DFT results

With r2SCAN+D3(BJ), we obtain for tetragonal YSi2TaO8 (space group #119) a static dielectric constant ε_0 of 12.1.

Calculations on hexagonal ZrPd2Zn (space group #194) with r²SCAN yield an E_f of -0.69 eV atom⁻¹.

Calculations on rhombohedral LaPd2Al (space group #166) with PET-OMat-S (machine-learned potential) yield a Hill-averaged shear modulus G_H of 27.14 GPa, a VRH-averaged elastic modulus E of 73.25 GPa, an elastic stiffness constant C11 of 135.1 GPa, an elastic stiffness constant C12 of 65.47 GPa, an elastic stiffness constant C13 of 61.89 GPa and an elastic stiffness constant C33 of 95.28 GPa.

With r2SCAN+SOC, we obtain for monoclinic GeSi4C (space group #8) a V/N of 16.8 Å³ per atom.